Computed values

At the HSE06@PBE level, YLaO3 in #164 (+0.5% biaxial strain in the (10-10) plane) shows a calculated band gap of 5.7 eV.
At the rev-vdW-DF2 level, Ga5InN6 in #146 (-0.8% biaxial strain in the (11-20) plane) shows a hole mass (harmonic mean over directions) of 0.348 m_e.
At the GGA-PBEsol level, Co3FeSi4 in R3 shows a calculated band gap of 0.0 eV.
At the r²SCAN level, ordered SnS0.5Te0.5 in #123 (at 0.5 GPa) shows a lowest optical phonon at the zone centre (negative if imaginary) of -130.0 cm⁻¹.
According to GGA-PBE, ordered ZnS0.5Se0.5 in #160 (at 1 GPa) has an electron effective mass of 0.14 electron masses.
At the PBE+U level, a 2D slab of WSO6 (remark: doubtful) shows a work function of 9.2 eV.
According to SevenNet-0 (machine-learned potential), ordered Rb0.8Li0.2F in #166 (remark: without LO-TO splitting) has a highest zone-center phonon of 372 cm⁻¹.
At the GGA-PBEsol level, In3PAs2 in #44 (remark: without LO-TO splitting) shows a highest zone-center phonon of 305 cm⁻¹.
According to GW (G0W0@PBE), HfZrO4 in P-4m2 (-1.6% biaxial strain in the (110) plane) has a calculated band gap of 5.8 eV.
According to GW (G0W0@PBE), SnGeO4 in Pmn21 has a calculated smallest direct gap of 2.085 eV.
At the PBE+rVV10L level, PbGeTi2O6 in #107 (-3% biaxial strain in the (001) plane, other dimensions held) (remark: doubtful) shows an electron effective mass of 1.21 electron masses.
According to LDA, a 2D slab of Ni2CdBr6 (+1% uniaxial strain in its plane, at right angles to a shortest lattice vector) has a largest spin moment on one atom of 1.312 μB, an energy relative to the unstrained cell of 0.516 meV/atom and a uniaxial stress, positive in tension of 0.419 N/m.